{"formula": "F on O's site in amorphous Ga-Zn oxide (Ga:Zn = 1:5)", "xc": "r²SCAN", "remark": "a learned potential made the glass; not checked against measurements", "standard deviation over sites of the reaction energy for filling the O vacancy from ½F2 (charge 0 when empty, +1 when filled, Fermi level at the CBM) [eV]": 0.33}
{"formula": "F on O's site in amorphous In-Ga-Zn oxide (In:Ga:Zn = 4:1:1)", "xc": "r²SCAN", "remark": "a learned potential made the glass; not checked against measurements; the sites that gave a value needn't be typical", "standard deviation over sites of the reaction energy for filling the O vacancy from ½F2 (charge +2 when empty, +1 when filled, Fermi level at the CBM) [eV]": 0.37}